First-principles data

| compound | symmetry | functional | remark | result |
|---|---|---|---|---|
| Cd2SeS | Cmmm | DFT-PBEsol | - | shear modulus (VRH average) 8.40 GPa; Hill Young's modulus EH 23.90 GPa; energy of mixing ΔE_mix (reference states: CdSe and CdS, both in space group P42/mnm) 2.737 meV per atom; vL (polycrystal) 3.547 km/s; speed of sound (shear waves, polycrystal) 1.296 km/s; θD from elastic constants 144.5 K |
| In4Ni2MgCa | Amm2 | PET-OMat-S (machine-learned potential) | - | shear modulus (VRH average) 23.93 GPa; Hill Young's modulus EH 63.72 GPa; Poisson's ratio νH in the Hill approximation 0.331; vL (polycrystal) 3.841 km/s; speed of sound (shear waves, polycrystal) 1.929 km/s; θD from elastic constants 234.6 K |
| Al5RhY | P4/mmm | PET-OMat-S (machine-learned potential) | - | shear modulus (VRH average) 65.66 GPa; Hill Young's modulus EH 158.8 GPa; C11 188.4 GPa; C12 31.61 GPa; C13 49.72 GPa; C33 181.5 GPa |
| Sr2Ba2S3O | I4/mmm | DFT-HSE06 | - | shear modulus (VRH average) 30.39 GPa; Hill Young's modulus EH 76.00 GPa; Poisson's ratio νH in the Hill approximation 0.251; vL (polycrystal) 4.673 km/s; speed of sound (shear waves, polycrystal) 2.696 km/s; θD from elastic constants 293.8 K |
| Al2Ga4As3P3 | C2 | GFN1-xTB (tight binding) | - | shear modulus (VRH average) 33.21 GPa; Hill Young's modulus EH 83.91 GPa; max. Γ phonon freq. (computed cell) 385.3 cm^-1; energy of mixing ΔE_mix (reference states: Ga2AlP3 and Ga2AlAs3, both in space group I-4m2) -24.89 meV per atom; Poisson's ratio νH in the Hill approximation 0.264; estimated Vickers hardness (empirical correlation) 5.014 GPa |
| Ti2MnS4 | C2/m | PET-OMat-S (machine-learned potential) | - | shear modulus (VRH average) 41.79 GPa; Hill Young's modulus EH 102.6 GPa; Poisson's ratio νH in the Hill approximation 0.227; vL (polycrystal) 5.537 km/s; speed of sound (shear waves, polycrystal) 3.290 km/s; θD from elastic constants 420.7 K |
| Ti4Ag3 | I4/mmm | EAM (force field) | - | shear modulus (VRH average) 29.90 GPa; Hill Young's modulus EH 81.24 GPa; C11 153.4 GPa; C12 49.35 GPa; C13 84.80 GPa; C33 116.7 GPa |
| La2HFCl4 | C2/m | SevenNet-0+D3(BJ) (machine-learned potential) | doubtful: it relaxed to a cell whose proportions differ from the given one's by over 8% | shear modulus (VRH average) 17.36 GPa; Hill Young's modulus EH 44.71 GPa; max. Γ phonon freq. (computed cell) 1239 cm^-1; energy of mixing ΔE_mix (reference states: LaHCl2 and LaFCl2, both in space group P63/mmc) 4.770 meV per atom; Poisson's ratio νH in the Hill approximation 0.288 |
| Sc4YN5 | C2/m | DFT-PBEsol | - | shear modulus (VRH average) 153.1 GPa; Hill Young's modulus EH 366.8 GPa; Poisson's ratio νH in the Hill approximation 0.198; vL (polycrystal) 9.228 km/s; speed of sound (shear waves, polycrystal) 5.663 km/s; θD from elastic constants 817.8 K |
| HfTi2C2N | I4mm | SevenNet-l3i5 (machine-learned potential) | - | shear modulus (VRH average) 162.0 GPa; Hill Young's modulus EH 395.9 GPa; C11 456.3 GPa; C12 156.5 GPa; C13 114.2 GPa; C33 456.4 GPa |
| perovskite CuRbF3 | I4/mcm | PET-MAD-S 1.6 (machine-learned potential) | - | shear modulus (VRH average) 17.53 GPa; Hill Young's modulus EH 46.20 GPa; C11 64.51 GPa; C12 6.63 GPa; C13 41.10 GPa; C33 138.5 GPa |
| RuRb2I6 | Fm-3m | MACE-MPA-0 (machine-learned potential) | - | shear modulus (VRH average) 3.82 GPa; Hill Young's modulus EH 9.85 GPa; C11 11.71 GPa; C12 5.94 GPa; C44 4.60 GPa; Poisson's ratio νH in the Hill approximation 0.291 |